PET-OMat-S (machine-learned potential) gives intermetallic Ni2Cu2Al (space group I4/mmm) (-1% isotropic strain within the (001) plane) an energy relative to the unstrained cell of 0.071 meV/atom and a mean in-plane stress, positive in tension of 0.111 GPa.